crystal; system; functional; remark; lowest formation energy plus long-range migration barrier (charge +2) [eV]
a-InGaZnO₄ containing one V_O (cooling rate = 3 K/ps); 168-atom model no. 6, EF = E_CBM, chemical potential from ½O₂; HSE06 (relaxed in HSE06); "a learned potential made the glass; not checked against measurements"; 3.70